formula; space group; case; functional; remark; result
MoVS2Se2; P3m1; W substituting for Mo, 1 in 4; PBE+D3(BJ); -; "density of states within about 0.4 eV of the Fermi level 0.290 states/eV per atom; spin polarisation near the Fermi level -22.91 %; net spin moment of the cell 3.21 μB; largest spin moment on one atom 0.752 μB"
Janus SnSSe; P3m1; two-dimensional (2D) nanosheet, 1-layer; PBEsol+D3; doubtful; electron affinity 5.4 eV
Hf4S5ClSe2; P3m1; middle pair; r2SCAN+D3(BJ); doubtful: the moment doesn't fit the electron count, so bands are partly filled on this k-mesh; "net spin moment of the cell 0.699 μB; largest spin moment on one atom 0.044 μB"
Ge2N2O; -; (110)-oriented film, thickness ≈ 9 Å, P substituted for the outermost N; PBE; -; ionization energy 5.5 eV